Simulation summary

compound & space group & system & method & remark & theoretical bandgap energy [eV] \\
\hline
ordered Cs0.5K0.5C & Pnma & (010) surface plane, 5.9 Å film & HSE & - & 3.08 \\
Ag5Cu2 & C2/m & (100) surface, 9.5 Å film & GGA-PBEsol & - & 0.00 \\
Mn-Zn-Ga compound Mn5ZnGa2 & I4/mmm & (100) surface plane, 3.8 Å film & GGA-PBEsol & doubtful & 0.00 \\
Rh-Pt-In compound RhPt3In & Cmcm & (001) surface plane, 3.9 Å film & HSE & - & 0.00 \\
Ag-Pd-Al compound AgPdAl3 & P3m1 & - & HSE03+SOC & - & 0.00 \\
AgRu & R-3m & (11-20) surface, 6.8 Å film & r²SCAN & - & 0.00 \\
ordered Zr0.6Ti0.4S2 & C2/m & 2D slab, 1 layer & HSE06+D3(BJ) & - & 1.45 \\
ordered Mg0.5Cd0.5S & R3m & - & GGA-PBEsol & - & 1.68 \\